C vacancy with added 3 H near the interface of nitrided SiO2 on the polar faces of 4H-SiC, 3.8 Å deep on the 4H-SiC side of interface 1, nitrided SiO2/Si-face 4H-SiC(0001) / TASK (remark: one site in one model; a metastable level in HSE06; the same calculation in HSE06 missed its lab check) / thermodynamic transition level ε(+3/+2) relative to the 4H-SiC valence band maximum: 0.86 eV